Compound; Symmetry; Case; Theory; Remark; Result
Y3Pd12Ag; P4/mmm; neutral Pd vacancy (site 1 of 5), 32-atom cell; DFT-r2SCAN; -; density of states within about 0.4 eV of the Fermi level 0.607 states/eV per atom
CaNi₂SiAs; No. 107; substitutional Ga on the As site, 1 in 5; MS-PBEl; -; density of states within about 0.4 eV of the Fermi level 0.586 states/eV per atom
Ag₂HgGeTe₄; No. 82; neutral Ag vacancy (site 2 of 2), 32-atom cell, from the pure elements; DFT-r2SCAN; -; defect formation energy 0.6 eV
Sc₄PdIn₃; -; (110)-oriented slab, about 9 Å thick (on the ordered crystal's own axes), with Ga for the outermost In; DFT-HSE06; -; density of states within about 0.2 eV of the Fermi level 0.455 states/eV per atom
SrMgRh₂Ge₂; No. 99; neutral Rh vacancy, 24-atom cell, from the pure elements; WC; doubtful: it includes the strain energy of another functional's geometry; defect formation energy 1.9 eV
NbMoS4; Cm; sheet, 2 layers; DFT (LDA); -; cleavage energy 0.3 J/m²
GeSi₃C; No. 8; neutral Ge vacancy (next to 3 C and 1 Si), 40-atom cell, from the pure elements; r²SCAN+SOC; -; defect formation energy 3.4 eV
In₂GaP₂As; No. 8; substitutional Pb on the In site (next to 1 As and 3 P), 1 in 12; r²SCAN+rVV10; doubtful: it includes the strain energy of another functional's geometry; substitution energy 1.7 eV
Sn₂Se₃(101̄1) slab; No. 167; 8.7 Å film; vdW-DF2; -; surface energy 0.3 J/m²
K2SrSnBr6; R3; Sb substituting for Sn, 1 in 4; DFT-HSE06; -; "calculated widest gap near the Fermi level 1.938 eV; calculated gap between filled and empty levels 1.938 eV; net spin moment of the cell 1 μB; largest spin moment on one atom 0.466 μB"
Hf₂TiSnS₈; No. 12; 2D sheet, 1 layer; optB88-vdW; -; ionization potential 6.8 eV
TaWCN; P-6m2; (11-20) surface, 4.4 Å film; HISS; doubtful: it includes the strain energy of another functional's geometry; surface energy 3.9 J/m²
Ti₂TaMoS₈; No. 44; -; r²SCAN+D3(BJ); doubtful: the average over energy may be far from the value at the Fermi level itself, and can even change the other way; density of states within about 0.4 eV of the Fermi level 0.352 states/eV per atom
AgNCO; No. 148; substitutional Co on the Ag site, 8.33% Co; PBEsol+DMFT; -; "largest lasting moment of a d shell in the paramagnet 1.953 μB; largest instantaneous moment of a d shell 2.040 μB"
ε-Au₃In(001) slab; -; 15.4 Å film; DFT-HSE06; -; density of states within about 0.2 eV of the Fermi level 0.248 states/eV per atom
Ni₂Au₂In; No. 15; substitutional Pb on the In site, 1 in 6; DFT-HSE06; -; substitution energy 0.8 eV
Nb5AlSn2; I4/mcm; (101) surface, 11.6 Å film; HISS; doubtful: it includes the strain energy of another functional's geometry; surface energy 2.1 J/m²
RhAg2F8; C2/m; (100) surface, 9.6 Å film; PBEsol+DMFT; -; "largest lasting moment of a d shell in the paramagnet 0.904 μB; largest instantaneous moment of a d shell 1.425 μB; mass enhancement of the quasiparticles 1.361"
RuCo₂Ni; No. 187; -; DFT (LDA); -; net moment 0.8 μB per atom
In₇As₃Sb₄; No. 160; substitutional Sn on the Sb site (site 4 of 4), 25% Sn; DFT-PBEsol; -; calculated gap between filled and empty levels 0.000 eV
Hf₄MnFe₃(110) slab; No. 123; 6.6 Å film; DFT-PBEsol; -; "density of states within about 0.2 eV of the Fermi level 1.081 states/eV per atom; spin polarisation near the Fermi level -42.03 %; largest spin moment on one atom 2.569 μB"
TaWMo3S10; Cm; -; HSE06+D3(BJ); doubtful: it includes the strain energy of another functional's geometry; energy of formation -1.1 eV per atom
La2SbTe3; P4/nmm; neutral Te vacancy (site 3 of 3), 24-atom cell; DFT-HSE06; doubtful; density of states within about 0.4 eV of the Fermi level 0.215 states/eV per atom
Si₂GeO₆; No. 21; -; DFT-r2SCAN; doubtful: the cell and its end members may not have kept one structure; energy of mixing from SiO2 and GeO2 in the P6222 structure 3.657 meV/atom
Y₃Zn₂Ga₄; No. 12; substitutional Cd on the Ga site (next to 2 Ga and 1 Zn), 1 in 12; r²SCAN+rVV10; -; density of states within about 0.4 eV of the Fermi level 0.456 states/eV per atom
EuCl₂(010) slab; No. 62; 4.4 Å film; DFT-r2SCAN; -; electron affinity 2.2 eV
CdHg₆ZnSe₈; No. 111; neutral Se on the Hg site (site 3 of 3), 32-atom cell, from the pure elements; DFT-PBEsol; -; defect formation energy 1.7 eV
LaSc2Rh9; C2/m; -; DFT-PBEsol; -; density of states within about 0.4 eV of the Fermi level 1.027 states/eV per atom
RaAs₂O₆; No. 162; -; DFT-PBEsol; -; volume 14 Å³ per atom
BaNi₃; No. 194; substitutional Sr on the Ba site, 1 in 8; DFT-HSE06; -; density of states within about 0.4 eV of the Fermi level 0.522 states/eV per atom
Ti₂Ta(101̄1) slab; No. 191; 6.8 Å film; r²SCAN+SOC; -; calculated band gap 0.0 eV
BaGe₂P₂; No. 105; substitutional Sr on the Ba site (14-fold site), 1 in 8; DFT-r2SCAN; -; "lattice constant a 7.648 Å; lattice constant c 8.517 Å; mean distance from the doped site to its 14 nearest neighbours 3.562 Å; change in volume per atom -0.583 %"